Computed values

HSE06 hybrid DFT run on Ag2Au (Cmcm), on the lattice of Ag2In finished: computed bandgap energy = 0.0 eV
rVV10 run on Ti2SiN (R-3m) finished: DOS near E_F (about ±0.2 eV) = 0.709 states/eV per atom, ⟨v_F⟩ = 3.860 10⁵ m/s
DFT (PBEsol) run on ordered Sc0.25In0.5Al0.25N (R-3m) finished: Debye temperature from elastic wave velocities = 620.9 K
r2SCAN meta-GGA run on Cd4Bi6O13 (cadmium bismuth oxide) (Amm2) finished: harmonic average of the effective mass of holes over crystal directions = 1.579 m0
optB86b-vdW run on ordered Sc2Sn0.5Si0.5O2 (Cmmm) finished: DOS near E_F (about ±0.4 eV) = 0.195 states/eV per atom
DFT-LDA run on ordered Cd2Sn0.5Ge0.5O4 (C2/m), (010) plane strained biaxially by +1.5% (remark: doubtful: the gap is so narrow that the bands may be crossed or inverted) finished: computed bandgap energy = 0.1 eV
DFT (PBEsol) run on GeSi10C (P3m1) finished: incompressibility = 96 GPa
N12 run on intermetallic RhPdZnAl (P4mm), under 3 GPa pressure finished: DOS near E_F (about ±0.2 eV) = 0.298 states/eV per atom, ⟨v_F⟩ = 6.993 10⁵ m/s